Simulation summary

formula; space group; case; method; remark; substitutional energy [eV]
W2GeSi3; Cmmm; Mo substituting for W (next to 10 Si), 1 in 8; PET-MAD-S 1.6 (machine-learned potential); -; -0.47
CsBi2; Fd-3m; Mg substitutional on Bi, site fraction 1/16; DFT (PBEsol); -; 0.33
CaSnF6; R-3; Sb substituting for Sn, 1 in 4; revPBE; doubtful: it includes the strain energy of another functional's geometry; 1.94
WReO6; P4/mmm; Nb substitutional on W, site fraction 1/4; DFT (PBE); doubtful; -0.89
MgPt2In3; R3m; Au substitutional on Pt (next to 5 In and 3 Mg), site fraction 1/8; SevenNet-0 (machine-learned potential); -; 0.55
Ge2Si3C3Sn2; P3m1; B substitutional on C (site 1 of 3), site fraction 1/9; DFT (r2SCAN); doubtful: it includes the strain energy of another functional's geometry; -0.47
IrCuAl4; I422; Cd substitutional on Al, site fraction 1/16; DFT (r2SCAN); -; 0.99
TaNbAsP; Pc; Hf substitutional on Nb, site fraction 1/8; DFT (r2SCAN); -; -0.31